hexagonal MnAl5(0001) surface in P-62m by r2SCAN meta-GGA -> surface energy 1.04 J/m²
orthorhombic GeS2 in Ibam by r2SCAN meta-GGA -> calculated band gap 2.41 eV [measured: GeS2 (phase not stated): band gap = 3.4 eV]
monoclinic CuMn(CO3)2 in P2/c by r2SCAN+U -> volume 9.9 Å³ per atom
rhombohedral NaAgF2 in R-3m by GW (G0W0@HSE06) -> calculated band gap 5.24 eV
orthorhombic Cu4HgS3 in Amm2 by HSEsol -> net magnetic moment 0.00 μB per atom
cubic Mn2TiGe in Fm-3m by r2SCAN meta-GGA -> formation energy -0.28 eV per atom
YInHfTe5 in P-1 by r2SCAN+rVV10 -> density 6.15 g/cm³, energy above competing phases 54 meV/atom, cohesive energy 4.25 eV/atom, states at Fermi level 0.09 per eV per atom
monoclinic KTeCl6 in C2/c by r2SCAN+rVV10 -> formation energy -1.09 eV per atom